Calculated properties

| compound | symmetry | system | method | remark | result |
|---|---|---|---|---|---|
| CaFeBi2O6 | R3 | - | CAM-B3LYP | - | largest local spin magnetic moment μ_spin 1.941 μB |
| CS14 | R-3m | - | mBEEF | - | hole eff. mass (directional harmonic avg.) 2.754 m_e |
| rubidium hexafluoroiridate(V) | R-3m | fixed KIrF6 cell | r²SCAN | - | E_onset (α = 10 μm⁻¹) 3.180 eV; spectral reflectance at 589 nm 9.356 %; real refractive index (589 nm) 1.881; extinction coefficient at 589 nm 0.000; real refractive index (193 nm) 2.063; extinction coefficient at 193 nm 0.044 |
| AgLiCdSiS4 | I-4 | - | AM05 | doubtful: it includes the strain energy of another functional's geometry | formation energy from the elements -0.67 eV atom⁻¹ |